DFT results

| crystal | symmetry | case | theory | remark | result |
|---|---|---|---|---|---|
| RuInF6 | R-3m | - | PBEsol+DMFT | not the ground state | largest persistent d-electron local moment in the paramagnet 2.710 Bohr magnetons; largest equal-time local magnetic moment of any d shell 2.900 Bohr magnetons |
| Gd3MgCd12 | P-6m2 | - | PBEsol | - | density of states within about 0.4 eV of the Fermi energy 0.853 states/eV per atom; near-EF spin polarization -42.64 %; largest single-site spin moment (m_max) 7.136 Bohr magnetons |
| MgTi₂C | R3̄m, no. 166 | [112̄0]–[0001] shear strain: +5.4% | revTPSS | - | density of states within about 0.2 eV of the Fermi energy 0.468 states/eV per atom; average vF 2.964 10⁵ m/s |
| FeIr₆Cu | P4/mmm, no. 123 | cell parameters taken from FePt₆Cu | PBEsol | doubtful | MAE (positive for easy axis) -0.070 meV atom⁻¹; uniaxial magnetocrystalline anisotropy constant Ku (positive for easy axis) -0.786 MJ/m³ |
| TiCoPtAl | Pmma | +0.75% uniaxial strain along [010] | EAM (force field) | - | V/N 14.7 Å3/atom |
| Mn₆S₄SeTe | Cm, no. 8 | - | BEEF-vdW | not the ground state | density of states within about 0.4 eV of the Fermi energy 0.419 states/eV per atom; near-EF spin polarization -65.34 %; largest single-site spin moment (m_max) 4.422 Bohr magnetons |
| HfPdSb | P6̄2m, no. 189 | - | HSE06 | - | density of states within about 0.2 eV of the Fermi energy 0.643 states/eV per atom |
| Ta₃C | Cmcm, no. 63 | - | r²SCAN+rVV10 | - | density of states within about 0.2 eV of the Fermi energy 0.425 states/eV per atom |